{"compound": "RuNi2Cu", "space_group": "P-6m2", "system": "biaxially strained by +0.5% in the (11-20) plane", "method": "PBEsol", "remark": "without LO-TO splitting", "highest optical phonon frequency at Γ [cm⁻¹]": 282}
{"compound": "α-carbon monoxide", "system": "at 1.5 gigapascals", "method": "PET-OMat-S+D3(BJ) (machine-learned potential)", "lowest Γ-point phonon frequency excluding acoustic modes (imaginary reported as negative) [cm⁻¹]": 96.17}